ScAlO3 (space group R32) (+1% biaxial strain in the (0001) plane) was studied in DFT (PBE), where its elastic strain energy equals 2.463 meV per atom and its average in-plane stress (tensile positive) equals 4.085 GPa.

Within SevenNet-l3i5+D3(BJ) (machine-learned potential), Mg2GeSnO6 (space group Cc) is found to have a lowest zone-center optical phonon frequency (negative if imaginary) of 61.51 cm^-1.

Within DFT (PBE), intermetallic AuAg3 (space group Cmmm) (+3% uniaxial deformation along [001]) (remark: doubtful) is found to have an average electron speed at the Fermi level of 11.37 10⁵ m/s and an elastic strain energy of 4.531 meV per atom.

Within DFT-LDA, BaPbHf2O6 (space group P4/mmm) is found to have a theoretical min. direct gap of 3.503 eV.

CdSiN2 (space group R3m) was studied in r2SCAN+rVV10, where its average volume per atom equals 12.1 Å^3/atom.

SnSi5C3Ge3 (space group P3m1) was studied in revTPSS (remark: doubtful: it includes the strain energy of another functional's geometry), where its formation enthalpy equals 0.32 eV/atom.

Cd5SeTe4 (space group R3m) (-3.6% biaxial strain in the (0001) plane, other dimensions held) was studied in PET-OMat-S (machine-learned potential), where its elastic strain energy equals 25.98 meV per atom and its average in-plane stress (tensile positive) equals -3.549 GPa.

Within DFT (PBEsol), TaSi2C3 (space group P3m1) is found to have a DOS within ~0.2 eV of E_F of 0.399 states/eV per atom.